Computed values

With DFT (r2SCAN), we obtain for Sc incorporated on the Hg sublattice in cinnabar mercury telluride (1 in every 12 substituted) a calculated HOMO-LUMO gap of 0.000 eV.

Calculations on neutral antisite Ge on the C sublattice (site 1 of 4) in ordered Ge₁.₇₅Si₀.₂₅C (space group P3m1) (36 atoms per supercell, pure elements as reference) with DFT (r2SCAN) yield a formation energy of -0.63 eV.

Calculations on Sc incorporated on the Hf sublattice in Hf₂Si (dihafnium silicide) (space group I4/mcm) (1 in every 16 substituted) with r2SCAN+D3(BJ)+SOC (remark: doubtful: it includes the strain energy of another functional's geometry) yield a substitutional energy of 0.42 eV.

Calculations on Pt incorporated on the Cu sublattice in In₂CuPd₅ (space group Pbam) (1 in every 4 substituted) with DFT (r2SCAN) yield an average DOS within approximately ±0.4 eV of the Fermi level of 0.487 states/eV per atom.

With DFT (r2SCAN), we obtain for the Ni₂Co₄Ir(112̄0) surface (space group R3m) (film 5.1 angstroms in thickness) a magnetic moment per atom of 1.50 μ_B/atom.

With PET-OMAD-S (machine-learned potential), we obtain for Pb substituting for Tl in TlTe (space group C2/c) (1 in 16) a substitutional energy of -0.14 eV.

Calculations on AgGaSO (space group I212121) with DFT-PBEsol yield a formation energy from the elements of -0.85 eV per atom.

Calculations on a neutral P vacancy (site 4 of 6) in AlGa₂P₃ (space group Cm) (simulation box of 36 atoms) with SOGGA (remark: doubtful) yield a total magnetization of the cell of 0.211 μB and a maximum site-projected spin moment of 0.027 μB.